DFT results

When ferroelectric Pca21-phase Hf0.25Zr0.75O2 with uncompensated V_O (1.56% of O sites) (fully relaxed, one Zr24Hf8O63 SQS, uniform switching through the tetragonal P4_2/nmc structure) is calculated with r²SCAN+rVV10 (remark: this method missed its lab check; real films switch at far lower fields), the intrinsic switching field from the maximum slope of the energy path, forward is 12.5 MV/cm and the intrinsic coercive field from max. dE/dP along the path, backward switching is 12.6 MV/cm.
When substitutional Be on the Rh site at the (111) intrinsic stacking fault in Rh in Fm-3m is calculated with PBEsol on r²SCAN geometries (remark: not checked against measurements), the ΔE_seg (site adjacent to the fault plane, nearest position, negative = segregation favored) is -0.185 eV.
We ran DFT-LDA on a 7-layer stack of H-MoTe2 in AbA BcB CaC AbA BcB CaC AbA stacking (stacking notation starts at the bottom, capitals mark anions) (remark: not checked against measurements) and found that its interlayer distance between the facing atomic planes of layers 1 and 2 from the bottom is 3.332 Å, its interlayer distance between the facing atomic planes of layers 2 and 3 from the bottom is 3.338 Å, its interlayer distance between the facing atomic planes of layers 3 and 4 from the bottom is 3.340 Å, its interlayer distance between the facing atomic planes of layers 4 and 5 from the bottom is 3.340 Å, its interlayer distance between the facing atomic planes of layers 5 and 6 from the bottom is 3.340 Å and its interlayer distance between the facing atomic planes of layers 6 and 7 from the bottom is 3.334 Å.
When the reaction AlH(CH3)2Br* + TaBr4* → Al(CH3)2Br* + TaHBr4* on Al-terminated Al3Ta(110) is calculated with rev-vdW-DF2 (remark: this method puts whole depositions too far uphill), the reaction energy with each species adsorbed separately is 0.01 eV.
When tris(dimethylamino)silane adsorbed on amorphous SiO2 with 4.1×10¹⁴ OH/cm² (1.45 nm² periodic slab model) is calculated with transition-state theory on ωB97M-V//r²SCAN+rVV10 (remark: not checked against measurements; one patch of a glass that a learned potential made; the slab has a lower form), the Arrhenius parameter Ea of molecular desorption at 250 °C is 1.13 eV, the 150 °C rate constant for desorption as the intact molecule, as log10(k/s⁻¹) is 6.4, the 250 °C rate constant for desorption as the intact molecule, as log10(k/s⁻¹) is 9.0, the 350 °C rate constant for desorption as the intact molecule, as log10(k/s⁻¹) is 10.7 and the 450 °C rate constant for desorption as the intact molecule, as log10(k/s⁻¹) is 11.9.
When the gas-phase dissociative electron attachment e⁻ + LaCl2(NHMe) → LaCl(NHMe) + Cl⁻ is calculated with PBE0-D3(BJ)//ωB97X-D3(BJ) (remark: not checked against measurements), the thermochemical threshold at 0 K is 1.82 eV.
We ran scalar-relativistic LDA on an isolated neutral He–He atom pair (lowest-energy state found, with respect to the isolated atoms) (remark: the same calculation in r2SCAN missed its lab check on noble gases' repulsion below 80 eV) and found that its interaction energy at a separation of 0.6 Å is 17.83 eV, its interaction energy at a separation of 0.7 Å is 12.17 eV, its interaction energy at a separation of 0.8 Å is 8.253 eV, its interaction energy at a separation of 0.9 Å is 5.543 eV, its interaction energy at a separation of 1 Å is 3.685 eV and its interaction energy at a separation of 1.1 Å is 2.422 eV.
When the gas-phase silylation TiCpCl3 + Si2H6 → Ti(SiH3)CpCl2 + SiH3Cl is calculated with PW6B95-D3(BJ)//ωB97X-D3(BJ) (remark: not checked against measurements), the enthalpic barrier at 298 K from infinitely separated reactants along the singlet reaction path is 168.8 kJ mol⁻¹.
We ran scalar-relativistic r²SCAN on an isolated pair of neutral O and F atoms (lowest electronic state found, relative to the separate atoms) (remark: not checked against measurements; the basis may hold a barely bound electron too tightly) and found that its interaction energy at a separation of 0.7 Å is 47.88 eV.
When the fourth transition state in the aqueous cleavage of the Si-N bond of SiF3-N(SiH3)2 (a cluster model of silicon nitride) by F⁻ (3 further explicit waters, etchant at 1 mol/L, associative path; at this point: Si-N breaks) is calculated with B3LYP-D4/C-PCM, the interatomic distance r(Si-N) for the bond to the departing group is 2.788 Å and the imaginary frequency magnitude is 48 1/cm.
We ran r²SCAN+rVV10 on a C atom (in CHF; bonded to H and F, and to O of the surface) of reacted CF2 (split into CHF (with H from the slab, on O) and F (on Hf)) on hydroxylated m-HfO2(-111) slab with 2.3 singly coordinated and 2.3 bridge-bonded OH groups per nm² of surface (at a coverage of 0.76/nm²) (remark: other products may be lower) and found that its C-H bond distance is 1.09 Å, its C-F bond distance is 1.31 Å, its length of the C-O bond to the substrate is 1.21 Å and its height z (z = 0 at the top heavy atom of the adsorbate-free surface) is 0.7 Å.
We ran B2GP-PLYP-D3(BJ)//ωB97X-D3(BJ) on gaseous HMe-amd (name: N,N'-dimethylacetamidine) and found that its ionisation energy (vertical) is 8.31 eV and its first adiabatic ionization energy is 7.84 eV.
When the 60 In atoms in amorphous oxide with a metal composition of In:Ga:Zn = 10:1:1 (defect-free quenched configuration #4) is calculated with LAK on r²SCAN geometries (remark: such values missed their lab check, which had only other elements; a learned potential made the glass), the ¹¹⁵In C_Q magnitude averaged over all sites is 199 MHz, the mean absolute ¹¹⁵In quadrupolar coupling constant C_Q over the 28 sites coordinated by 5 O atoms is 214 MHz and the mean absolute ¹¹⁵In quadrupolar coupling constant C_Q over the 29 sites coordinated by 6 O atoms is 185 MHz.
We ran r2SCAN meta-GGA on a self-supporting film (orientation (111), thickness 1.89 nm) of Al3Sc in Pm-3m (8 atomic planes, ordered array of 3.5 H adatoms per nm² on the upper surface) and found that its relaxed d_1,2 (top layer = 1) is 2.412 Å, its relaxed d_2,3 (top layer = 1) is 2.388 Å and its relaxed d_3,4 (top layer = 1) is 2.364 Å.
When bis(ethylcyclopentadienyl)ruthenium adsorbed on a full inhibitor layer of pyridine (bound by pyridine → C5H4N* + ½ H2; 4.7 per nm²), less one molecule per cell, on clean (110) surface of tungsten (1.48 nm² supercell, gas pressure 10 Pa) is calculated with transition-state theory on r²SCAN+rVV10 (remark: not checked against measurements; with estimated vibrations), the log10 θ_mol,eq (fractional, non-reactive) at 250 °C is -2.7.
When the gas-phase reaction Rh2Cl2(CO)4 → Rh2Cl2(CO)3 + CO is calculated with optB88-vdW//PBE0-D3(BJ) (remark: not checked against measurements), the reaction enthalpy at 298 K is 220.2 kJ mol⁻¹.
We ran CCSD(T)//ωB97X-D3(BJ) on the electron-induced heterolysis ReO3(OH) → ReO3⁺ + OH⁻ in the gas phase (remark: not checked against measurements; some of this molecule's thresholds have a large triples correction) and found that its thermochemical threshold at 0 K is 13.17 eV.
When the ligand transfer F* + HCl → Cl* + HF, which hands Cl to a top Sc atom (originally bonded to 5 F) on fivefold site of ScF3(100) (in-plane supercell area: 1.62 nm2) is calculated with r²SCAN+rVV10, the bond distance of the new Cl–Sc bond in the final state is 2.66 Å.
We ran ωB97M-V/SMD//B3LYP-D4 with no outer waters on [Cu(H2O)6]²⁺ + H2PO2⁻ = [Cu(H2PO2)(H2O)5]⁺ + H2O (aqueous) (ligand, in any protonation state: hypophosphite) (remark: this method missed its lab check; the method's mean absolute error on like measurements is 8.1 log units) and found that its decadic logarithm of the complexation constant at 25 °C is 8.3 and its standard Gibbs free energy of reaction at 25 °C is -47.3 kJ mol⁻¹.
When Ca-Hf co-doped wurtzite GaN with 16.7% Ca and 16.7% Hf on the cation sites ((0001) film, +2% epitaxial strain, one Ga32Ca8Hf8N48 SQS supercell, single-domain state) is calculated with DFT-LDA (remark: the same calculation in r2SCAN+rVV10 missed its lab check), the out-of-plane d33,f of a substrate-clamped film is 11.06 pm/V.
When an oxygen vacancy (V(O)) in rutile (TiO2) (charge +1, spin 1/2, about Cs symmetry, nucleus: O with 3 Ti at 1.75 to 2.03 Å, 2.03 Å from the atom with the most spin) is calculated with PBEsol on HSE06 geometries (remark: the defect's images may have set the spin's place; its structure isn't quite that of the measured centre), the a_iso(¹⁷O) is 4.03 MHz, the ¹⁷O anisotropic HFCC A_aniso (A∥ = A_iso + 2A_aniso) is -1.48 MHz, the CQ(¹⁷O) is 1.04 MHz and the spin-up minus spin-down electron count in the atom's Voronoi cell is 0.011 electrons.
When Gd-doped polar orthorhombic ZrO2 (Pca2₁) with Gd on 6.25% of cation sites and charge-compensating vacancies on 1.56% of O sites ((001)-oriented film at -1% epitaxial strain, biaxial, one Zr30Gd2O63 special quasirandom structure, uniform switching through the Pbcm phase, oxygen ions passing through the cation planes) is calculated with GGA-PBEsol (remark: not checked against measurements), the transition-state energy for polarization switching, relative to the initial polar state is 145.0 meV per formula unit, the energy of the switched state referenced to the as-built state, dopants staying on the same sites is 15.1 meV per formula unit and the c-axis spontaneous polarization, half the polarization change on switching is 67.6 μC/cm².
We ran HSE06 on r²SCAN geometries on carbon replacing silicon at the Frank partial dislocation bordering an inserted extra plane in Si in Fd-3m (Burgers vector 1/3⟨111⟩, line along ⟨110⟩, fault plane (111), core structure: 5/7 ring, with every atom fourfold, one defect per 15.4 Å of line) (remark: the same calculation in r2SCAN missed its lab check) and found that its dislocation binding energy of the defect with charge 0, positive if attractive is 1.69 eV.
We ran r²SCAN+rVV10 with PBEsol's Born charges and ε∞ on perovskite-phase SrHfO3 with 1 aluminum substituted for hafnium and 1 hydrogen interstitial for every 8 formula units (lowest-energy config. found, stress = 0, SG P1, pseudocubic a ≤ b ≤ c, single domain, 0 K, const. strain) (remark: not checked against measurements) and found that its large-signal εr (E ∥ c, ±1 MV/cm) is 29.2, its induced polarization along c at 1 MV/cm is 2.50 μC/cm² and its energy storage density at 1 MV/cm along c is 1.25 J/cm³.
When Al on Zr's site next to C on O's site in monoclinic ZrO2 in P21/c (charge +3, at a 3-fold site of O, C1 symmetry) is calculated with RPBE at r²SCAN's lattice, the mean separation of the defect's carbon atom from 2 neighbouring oxygen atoms is 1.297 Å and the mean separation of the defect's aluminum atom from 2 neighbouring oxygen atoms is 1.853 Å.
When gaseous Mo(CO)(NH3) (name: ammine(carbonyl)molybdenum) is calculated with ωB97M-V//ωB97X-D3(BJ), the weight of Mo-centered 4d orbitals in the vertical-ionization hole orbital is 60 %, the weight of C-centered 2p orbitals in the vertical-ionization hole orbital is 21 %, the weight of O-centered 2p orbitals in the vertical-ionization hole orbital is 16 % and the RMS radius of the orbital vacated by vertical ionization is 1.6 Å.
When a Zn atom (bonded to 5 O; 3.27 Å from the defect) at interstitial H (charge -1; as H on metal; nearest metals Ga at 1.6 Å, In at 2.5 Å, Zn at 3.3 Å, Zn at 3.3 Å and In at 3.3 Å) in amorphous oxide with a metal composition of In:Ga:Zn = 2:2:1 is calculated with HSE06 on r²SCAN geometries (remark: such values missed their lab check; a learned potential made the glass; usually not the lowest form at this charge), the nuclear quadrupole coupling constant C_Q of ⁶⁷Zn is -17.9 MHz.
We ran r²SCAN+rVV10 on tetragonal Hf0.5Zr0.5O2 in P42/nmc with Al at 3.12% and Sc at 3.12% of the cation sites and O vacancies at 1.56% of the O sites for charge neutrality (zero stress, one Hf15Zr15AlScO63 special quasirandom structure (SQS)) (remark: the tetragonal cell is distorted, and is tetragonal only on average) and found that its effective CN of Al is 4.0, its average bond distance of Al to its bonded neighbors is 1.811 Å, its effective CN of Hf is 6.6, its average bond distance of Hf to its bonded neighbors is 2.128 Å, its effective CN of Zr is 6.6 and its average bond distance of Zr to its bonded neighbors is 2.148 Å.
When a capacitor stack at 0 V (film: wurtzite Al0.67Sc0.33N (0001), both electrodes: Ru (0001)) (8 cation planes thick, ordered alloy with zigzag chains of the rarer cation, hcp Ru strained to fit the film, abrupt single-domain model, at the interface that the polarization points toward) is calculated with r²SCAN+rVV10 (remark: not checked against measurements), the areal density of Al(film)–Ru(electrode) contacts is 15.7 per nm², the min. contact length (film Al to electrode Ru) is 2.60 Å, the average contact length d_avg from aluminum in the film to ruthenium in the electrode is 2.87 Å, the areal density of Sc(film)–Ru(electrode) contacts is 14.5 per nm², the min. contact length (film Sc to electrode Ru) is 2.78 Å and the average contact length d_avg from scandium in the film to ruthenium in the electrode is 3.24 Å.
We ran HSE06 on r²SCAN geometries on a Ga atom (with a share of the trapped electrons; neighbours O at 1.91, 2.03, 2.05 and 2.11 Å; nearest metal Ga at 2.41 Å; 4.09 Å from the defect) at interstitial H (charge -1; as a hydroxyl; nearest metals Ga at 2.5 Å, Ga at 2.6 Å, Ga at 2.6 Å, Ga at 2.7 Å and Ga at 3.0 Å) in amorphous form of Ga2O3 (remark: such values missed their lab check; a learned potential made the glass; metals trap two of the electrons, and in HSE06 such forms are almost never as stable as charge +1) and found that its ⁷¹Ga C_Q is -24.5 MHz and its η (EFG) is 0.23.
When substitutional magnesium on the hafnium site (Mg(Hf)) in ordered Hf0.5Zr0.5O2 in Pc (net spin moment: 1 μB for charge -1, 0 μB for charge -2) is calculated with r2SCAN meta-GGA (remark: one charge is never the lowest (negative U); such barriers missed their lab check, and real ones can be far lower), the classical thermal barrier for electron capture from the 1D configuration-coordinate model, starting charge state -1 is 1.64 eV.
When gaseous GeOCl2 (name: dichlorooxogermanium) is calculated with ωB97X-D3(BJ), the Ge-O internuclear distance is 1.620 Å, the center-to-ligand Ge-Cl separation is 2.101 Å, the ∠Cl–Ge–Cl is 107 deg and the θ(Cl–Ge–O) is 127 deg.